At the HSE06 level, an interstitial gold atom in 4H-silicon carbide (minimum-energy configuration at every charge state) (remark: not checked against measurements) shows a defect relaxation volume in charge state -1 at E_F = E_VBM of 20.9 Å^3, a charge-state -1 relaxation volume, Fermi level pinned to the conduction band edge of 20.5 Å^3, a change in formation energy per unit tensile biaxial strain in the (001) plane for charge state -1 with the Fermi level at the valence band maximum of -422 meV/%, a strain sensitivity of the defect formation energy under [100] uniaxial tensile stress, signed minimum over orientations (q = -1, Fermi level at VBM) of -172 meV/% and a max ∂E_form/∂ε for [100] uniaxial stress, tension positive, maximum taken over orientations, charge state q = -1, ε_F = VBM of -165 meV/%.
At the DD-r2SCAN level, a lanthanum vacancy complexed with an oxygen vacancy in rhombohedral lanthanum aluminate (minimum-energy configuration at every charge state) (remark: rough, as the host's stress is far from linear; not checked against measurements) shows a relaxation volume in charge state 0 of -0.4 Å^3.
According to r2SCAN, a silicon-on-hafnium antisite in hafnium disilicide (HfSi2) (Cmcm) has a relaxation volume V_rel calculated with a supercell of 108 lattice sites of 2.4 Å^3 and a Bader charge of the Si antisite atom of 0.04 e.
According to DD-r2SCAN, the oxygen self-interstitial complexed with the oxygen self-interstitial in corundum (alumina) (minimum-energy configuration at every charge state) (remark: not checked against measurements) has a defect relaxation volume in charge state +1 at E_F = E_VBM of 19.7 Å^3 and a charge-state +1 relaxation volume, Fermi level pinned to the conduction band edge of 27.7 Å^3.
At the HSE06 level, phosphorus substituting for nitrogen complexed with the nitrogen self-interstitial in hexagonal gallium nitride (minimum-energy configuration at every charge state) (remark: not checked against measurements) shows a defect relaxation volume in charge state +1 at E_F = E_VBM of 18.3 Å^3, a charge-state +1 relaxation volume, Fermi level pinned to the conduction band edge of 24.4 Å^3, a change in formation energy per unit tensile biaxial strain in the (001) plane for charge state +1 with the Fermi level at the valence band maximum of -450 meV/%, a strain sensitivity of the defect formation energy under [100] uniaxial tensile stress, signed minimum over orientations (q = +1, Fermi level at VBM) of -204 meV/% and a max ∂E_form/∂ε for [100] uniaxial stress, tension positive, maximum taken over orientations, charge state q = +1, ε_F = VBM of -83 meV/%.
According to HSE06, manganese substituting for lanthanum in hexagonal lanthanum oxide (P-3m1) (minimum-energy configuration at every charge state) (remark: not checked against measurements) has a relaxation volume in charge state 0 of -3.9 Å^3.
At the HSE06 level, copper substituting for yttrium in cubic yttrium oxide (minimum-energy configuration at every charge state) (remark: not checked against measurements) shows a defect relaxation volume in charge state -2 at E_F = E_VBM of 5.8 Å^3, a charge-state -2 relaxation volume, Fermi level pinned to the conduction band edge of -3.5 Å^3, a lowest (most negative or least positive) strain derivative of the formation energy among defect orientations, (001) biaxial tension, charge state -2, Fermi level at the valence band maximum of -74 meV/%, a (dE_f/dε_∥)_max over orientations, (001) biaxial strain, tension positive, q = -2, E_F = E_VBM of -35 meV/%, a strain sensitivity of the defect formation energy under [110] uniaxial tensile stress, signed minimum over orientations (q = -2, Fermi level at VBM) of -44 meV/% and a max ∂E_form/∂ε for [110] uniaxial stress, tension positive, maximum taken over orientations, charge state q = -2, ε_F = VBM of 10 meV/%.
At the DD-r2SCAN level, an interstitial yttrium atom in diamond cubic silicon (Fd-3m) (minimum-energy configuration at every charge state) (remark: the spin is unsure) shows a relaxation volume in charge state 0 of 21.0 Å^3, a strain derivative of the formation energy in charge state 0 under tensile biaxial strain in the (001) plane of -164 meV/% and a strain coefficient of the formation energy for uniaxial stress along [110], tension positive, charge state q = 0 of -77 meV/%.